At the RPBE + harmonic transition-state theory on rescaled rev-vdW-DF2 geometries and vibrations level, inward diffusion of O at the Ru(10-10) surface (the most weakly bound atom of an adsorbed layer of 14.4 O atoms/nm² (10 per cell), with the others left on the surface, from its most stable site on the surface to that up to 2.15 Å deep) (remark: not checked against measurements; metastable, as a structure with a displaced host atom lies lower) shows a log10 of the rate constant in s⁻¹ (200 °C) of 4.6, a log10 of the rate constant in s⁻¹ (300 °C) of 6.1 and a log10 of the rate constant in s⁻¹ (400 °C) of 7.1.
According to r2SCAN+rVV10, a single Si adatom on Al(110) has a distance to the nearest Al atom (at its lowest site) of 2.57 Å, a height above the clean surface's outermost atom (at its lowest site) of 1.16 Å, a Bader charge (at its lowest site) of -2.01 e and a magnitude of its Hirshfeld spin moment (at its lowest site) of 0.00 μB.